Zr3AlC2 MAX phase, Hf on the Zr site (Hf_Zr) (3-fold site), 1 out of 24 / optB88-vdW / density of states within about 0.4 eV of the Fermi level: 0.306 states/eV per atom
CeCoSi2 [Cmcm] / r²SCAN+SOC / density of states within about 0.4 eV of the Fermi level: 1.208 states/eV per atom
Ti4CO5 [P-1, triclinic], neutral missing O atom (v_O) (site 3 of 3), 30 atoms/cell / WC / density of states within about 0.4 eV of the Fermi level: 0.384 states/eV per atom
La3Sc2Ge3 [P63/mcm], Hf substituting for Sc, 1 in 8 / r²SCAN+SOC / density of states within about 0.4 eV of the Fermi level: 1.001 states/eV per atom